formula	space group	system	theory	remark	result	measured
Sc3Pd2In3	P-62m	-	r2SCAN meta-GGA	-	volumetric mass density 7.08 g/cc; decomposition energy (negative if stable) 1 meV atom⁻¹; E_coh per atom 4.20 eV per atom; electronic DOS g(EF) 0.56 per eV per atom	-
AgZn2InSe4	I-42m	temperature: 300	r2SCAN meta-GGA	-	c-axis κ_lat at 300 K from first-principles Boltzmann transport (r²SCAN) 2.36 W m⁻¹ K⁻¹	-
tetragonal CaTiO3	-	-	HSE06, of the electrons alone, at long wavelengths	-	birefringence magnitude 0.014; n 2.244	CaTiO3 (perovskite, Pnma): size of the birefringence = 0.017 (at 589 nm), refractive index = 2.4 (at 589 nm, mean index, synthetic)
Hf3Te2	I4/mmm	-	r2SCAN+rVV10	-	volume per atom 24.8 Å³/atom	-
CaCuCd2	Cmcm	-	r2SCAN meta-GGA	-	heat of formation -0.26 eV per atom	-
AgAu4In	C2/m	-	r2SCAN meta-GGA	-	volumetric mass density 15.48 g/cc; decomposition energy (negative if stable) 16 meV atom⁻¹; E_coh per atom 3.28 eV per atom; electronic DOS g(EF) 0.29 per eV per atom	-
GaAlO3	Pna2_1	-	r2SCAN meta-GGA	-	magnetization M 0.00 Bohr magnetons per atom	-
Ca4Ta2O9(0001) slab	P-3c1	-	r2SCAN meta-GGA	-	ionisation energy 3.97 eV	-
La4O4Se3	Amm2	-	HSE06, on the structure from r2SCAN+rVV10	-	ε∞ (HSE06) 6.68	-
Y2Ni2Sn	Immm	(013) surface, no spin	r2SCAN+rVV10	-	WF 3.65 eV	-
Ca2ZrO4	Pbam	-	r2SCAN meta-GGA	-	heat of formation -3.49 eV per atom	-
L12 MnZn3	Pm-3m	-	r2SCAN meta-GGA	-	theoretical bandgap 0.00 eV	-
Ca3Re4Ge4	I-43m	-	DFT (PBEsol)	-	magnetization M 0.00 Bohr magnetons per atom	-
alpha-Mg2SiO4	-	-	r2SCAN meta-GGA	-	volumetric mass density 3.25 g/cc; decomposition energy (negative if stable) -27 meV atom⁻¹; E_coh per atom 5.85 eV per atom	density = 3.22 g/cm³ (olivine)
ScNiAl2	Cmcm	(010) surface, no spin	r2SCAN meta-GGA	-	WF 3.20 eV	-
Ca2Si2Sb3P	C2	-	r2SCANh	-	electronic contribution to the dielectric constant 10.19; frequency of the lowest-lying optic mode at the zone centre 32 1/cm; maximum phonon frequency ω_max at Γ (with NAC) 486 1/cm	-
MnCoAl5	Cmcm	-	r2SCAN meta-GGA	-	heat of formation -0.31 eV per atom	-
Nb3GaN(001) slab	Cmcm	-	r2SCAN meta-GGA	-	surface energy γ 2.37 J m⁻²	-
Th2C	Fd-3m	-	r2SCAN meta-GGA	the magnetic order is undecided	magnetization M 0.19 Bohr magnetons per atom	-
LiGeSbTe3	P3m1	-	r2SCAN meta-GGA	-	optical dielectric constant calculated with r2SCAN 23.02	-
BiAlO3	Pcca	-	HSE06 hybrid DFT	-	theoretical smallest direct band-gap energy Eg,dir 3.56 eV; theoretical Eg (with SOC) 3.30 eV; volumetric mass density 7.05 g/cc; decomposition energy (negative if stable) 49 meV atom⁻¹	BiAlO3 (perovskite, R3c): density = 8.201 g/cm³ (from unit-cell volume)
MnBO3	C2/c	-	HSE06 hybrid DFT	-	highest Γ-point phonon frequency without LO–TO splitting (HSE06) 1301 1/cm; HSE06 integrated intensity of the strongest infrared band 1761 km/mol per formula unit; ΣI_IR/V (all modes, HSE06) 110.21 km/mol per Å³; HSE06-calculated ratio of the strongest infrared line's strength to the summed strength of all lines 35 %; ν (strongest IR line, HSE06) 1218 1/cm	-
Ca2HgZnS4	I-42m	-	r2SCAN+rVV10 with independent particles and HSE06's gap	-	spread of the absorption onset energy E_onset between polarisations 0.01 eV; independent-particle electronic dielectric constant 4.90; theoretical maximum solar cell efficiency for a film 500 nm thick 7.8 %; α(589 nm) 0.00 per μm	-
thortveitite-type Ca2As2O7	C2/m	-	r2SCAN meta-GGA	-	volume per atom 14.4 Å³/atom	-